First-principles data

formula & symmetry & case & theory & remark & result \\
\hline
the reaction PF* → F* + P* on Al/Rh-terminated RhAl(110) & - & - & RPBE//rev-vdW-DF2 & the path may rise further; only an estimate, as no saddle converged & activation barrier from the adsorbed reactant 0.15 eV \\
the reaction Al(C2H5)2Cl* → Al(C2H5)Cl* + C2H5* on Al-terminated RuAl(100) & - & - & RPBE//rev-vdW-DF2 & this method puts whole depositions too far uphill & reaction energy (each species adsorbed separately) 0.11 eV \\
PtBr3 & R-3 & - & RPBE//rev-vdW-DF2 & not checked against measurements & harmonic enthalpy of formation at 298 K (from solid Pt and Br2 gas at 1 bar) -0.206 eV/atom \\
δ-Ni2Al3 & P-3m1 & (10-10) top surface, current in that plane and perpendicular to [-12-10], single crystal with fully diffuse surfaces & r²SCAN + a Boltzmann size-effect model & not checked against measurements; its bulk resistivity comes from a calculation that missed its lab check & thin-film resistivity at 295 K (5 nm thick) 18.3 μΩ cm; thin-film resistivity at 295 K (10 nm thick) 13.2 μΩ cm; thin-film resistivity at 295 K (20 nm thick) 10.1 μΩ cm \\